According to PBEsol, Be₂SiO₄ (I-42d) has an enthalpy of formation of -2.77 eV atom⁻¹. In the lab, Be2SiO4 (phenacite, R-3) shows a formation enthalpy of -2149.3 kJ/mol (298 K).